Crystal & Symmetry & Case & Theory & Remark & Result \\
\hline
clean Si(001)-(2×1) under −1.5% biaxial strain & - & reaction Ga (adatom) + Si (top layer) → Ga (top layer) + Si (adatom) (incorporation of an adatom), A = 2.29 nm² per surface cell & r²SCAN+rVV10 & not checked against measurements & E_incorp (negative if energetically favourable) 0.11 eV \\
amorphous In-Zn oxide (In:Zn = 2:1) & - & In atom (neighbours O at 2.08, 2.09, 2.14, 2.18 and 2.19 Å; nearest metal Zn at 3.07 Å; 4.25 Å from the defect) at interstitial H (charge 0; as H on metal; nearest metals Zn at 1.7 Å, In at 2.3 Å, Zn at 2.4 Å, Zn at 2.6 Å and In at 3.2 Å) & LAK on r²SCAN geometries & a learned potential made the glass; the structure isn't a minimum in HSE06; this form is never the stable one in HSE06 & s-projected atomic spin population (PAW sphere) -0.002 electrons; p component of the local spin magnetization in the PAW sphere -0.001 electrons; d contribution to the atomic spin moment inside the PAW sphere 0.001 electrons \\
solid Co(C6H10)(C5H5) (C6H10 has SMILES C=CCCC=C) & - & molecular crystal, space group Pc, 2 formula units per primitive cell, an ordered model of a disordered crystal & PBE0-D4//rev-vdW-DF2 & the same calculation in rev-vdW-DF2 missed its lab check on differences between like compounds & static-lattice sublimation energy 78.8 kJ mol⁻¹; enthalpy of sublimation at 298 K, estimated as the static sublimation energy minus 2RT 73.8 kJ mol⁻¹; D4 dispersion correction to the static sublimation energy 84.4 kJ mol⁻¹ \\
β-Si3N4 & - & pair made of Mg replacing Si and a N vacancy (MgSi–VN), charge -2, spin 1/2, on the N site with 3 Si at a mean 1.73 Å, about Cs symmetry, nucleus: N with 3 Si at 1.72 to 1.78 Å, 4.5 Å from the atom with the most spin & DFT-HSE06 & - & principal component of A(¹⁴N) with the smallest absolute value 33.0 MHz; ¹⁴N A-tensor eigenvalue of intermediate magnitude 33.4 MHz; largest-magnitude principal component of the nitrogen-14 hyperfine interaction 44.9 MHz; core-polarization contribution to the ¹⁴N isotropic hyperfine coupling constant -3.26 MHz \\
interfacial C in the Rh(111)/N-TaN(0001) coincidence interface (N-terminated TaN, WC structure type) & - & Γ = 1/1.00 atoms/nm², 16:13 interface supercell, twisted by 13.9°, TaN lattice strained 1.5% and 1.5% & DFT-PBEsol & the same calculation in r2SCAN missed its lab check; an idealized interface, with no sites tried inside the TaN; the fracture surfaces are metastable & change in ideal work of separation per segregant atom, Rice-Wang thermodynamic model, segregant on the Rh fracture surface (negative if embrittling) -0.59 eV \\
fluorinated monoclinic HfO2(-111) surface with 18.3 F atoms per nm² & - & one impact of a neutral 25 eV H atom, incident along the normal, on a line that passes 1.14 Å from F 1.0 Å above the top and 1.30 Å from Hf 0.5 Å below the top, slab at 0 K, at the moment of the greatest force on the projectile & r²SCAN molecular dynamics & one trajectory, not a mean & force felt by the impacting particle 100.4 eV/Å; distance r from the incident particle to the nearest O atom 0.58 Å; projectile kinetic energy 8.79 eV \\
heavily doped InP (F-43m) with 3.7% substitution of In by Cd ([Cd] = 7.3×10²⁰ cm⁻³) & - & without spin-orbit coupling, r2SCAN+rVV10 cell size and shape kept as before doping, periodically spaced neutral dopants & TASK on r²SCAN geometries & not checked against measurements & rigid-band Fermi energy measured downward from the valence band edge of the dopant-free host at matched hole density 0.205 eV; Fermi-level DOS of the undoped crystal in the rigid-band approximation (RBA) at the same hole density p 5.5e+21 per eV per cm³ \\
α-quartz SiO2 & P3_221 & pair made of C replacing O and the H interstitial (C_{O}–H_{i}), charge 0, spin 1/2, about C1 symmetry, nucleus: O with 2 Si at 1.61 to 1.62 Å, 2.8 Å from the atom with the most spin & r²SCAN on HSE06 geometries & - & electric quadrupole interaction constant eQV_zz/h of O-17 -4.81 MHz; N↑ − N↓ in the atom's Voronoi cell 0.018 electrons \\
c-BN & - & C replacing B (CB), ground-state structure at each charge state q & DFT-HSE06 & not checked against measurements & (+1/-1) charge transition level above the VBM at -1.5% hydrostatic volume change 5.301 eV; (+1/-1) charge transition level above the VBM at +1.5% hydrostatic volume change 5.124 eV; thermodynamic transition level +1/-1 above the valence band edge for -2% biaxial strain on (001), in the most stable defect orientation 5.224 eV; thermodynamic transition level +1/-1 above the valence band edge for +2% biaxial strain on (001), in the most stable defect orientation 4.809 eV; (+1/-1) charge transition level above the VBM at -1% strain under uniaxial stress along [110], most favorable defect orientation 5.156 eV; (+1/-1) charge transition level above the VBM at +1% strain under uniaxial stress along [110], most favorable defect orientation 5.087 eV \\
Al(hfac)Cl2 adsorbed on Al-terminated θ-CuAl2(001) & - & hfac: hexafluoroacetylacetonate & optB88-vdW//rev-vdW-DF2 & the same calculation in rev-vdW-DF2 missed its lab check & binding energy to the surface (negative if bound) -2.87 eV; formation energy (against Al(s), HCl(g), H2O(g), CH4(g), HF(g) and H2(g)) 2.37 eV \\
MoCl4* + SiH3* -> MoCl3* + SiH3Cl* on Si-terminated Mo3Si (110) & - & - & rev-vdW-DF2 & - & Mo–Cl distance in the transition state, breaking bond 2.79 Å; TS Cl···Si distance (bond formation) 2.32 Å; imaginary frequency of the transition state (magnitude, rigid slab) 64 cm⁻¹; total net Bader charge of the adsorbed species in the TS geometry -1.10 e; ΔZPE‡ (forward) 0.02 eV \\
hydroxylated α-Al2O3(0001), with 15.3 bridging OH per nm² & - & C atom (in C2H6Al; bonded to 3 H and Al; one of 2 alike) of the adsorbed product of the step O-SiMe3* + AlMe3 → O-AlMe2* + SiMe4 (earlier: SiMe3(NMe2) binds at O-H and loses NMe2 as HNMe2), coverage 0.73 per nm² & r²SCAN+rVV10 & the product may have lower forms & d_min(C–H) 1.09 Å; C-H bond length (max) 1.10 Å; d(C–Al) 1.99 Å; vertical distance above the highest heavy atom of the adsorbate-free surface 2.6 Å \\